{"formula": "Ru(0001) with adsorbed CHCH2CH2C", "xc": "optB88-vdW//rev-vdW-DF2", "remark": "the same calculation in rev-vdW-DF2 missed its lab check", "formation energy (against CH4(g) and H2(g)) [eV]": 2.76}
{"formula": "HCO on the Si-terminated (10-12) surface of TaSi2", "xc": "rev-vdW-DF2", "remark": "this method missed its lab check", "formation energy (against CH4(g), H2O(g) and H2(g)) [eV]": 1.11}
{"formula": "CH3C(CH2)(CH3)N–MoSi2(110) adsorption system (tetragonal substrate, molybdenum/silicon surface termination)", "xc": "r2SCAN+rVV10//rev-vdW-DF2", "remark": "the same calculation in rev-vdW-DF2 missed its lab check", "formation energy (against CH4(g), NH3(g) and H2(g)) [eV]": 2.34}
{"formula": "Mo(110) with adsorbed CH3C(O)2CHC(C)O", "xc": "RPBE//rev-vdW-DF2", "remark": "the same calculation in rev-vdW-DF2 missed its lab check", "formation energy (against CH4(g), H2O(g) and H2(g)) [eV]": 5.63}
{"formula": "interstitial F in amorphous InGaZnO4 (cooling rate of 3 × 10¹² K/s)", "case": "fluoride site at q = -1, bond lengths F–Ga 1.93 Å, F–Zn 2.12 and 2.23 Å, Fermi level at the CBM, relative to ½F2", "xc": "r2SCAN", "remark": "a learned potential made the glass; not checked against measurements; one site in one model", "formation energy (charge -1) [eV]": -2.87}
{"formula": "CHC(C)O adsorbed on Rh(211)", "xc": "r2SCAN+rVV10//rev-vdW-DF2", "remark": "the same calculation in rev-vdW-DF2 missed its lab check; the slab's lower magnetic state isn't used", "formation energy (against CH4(g), H2O(g) and H2(g)) [eV]": 3.77}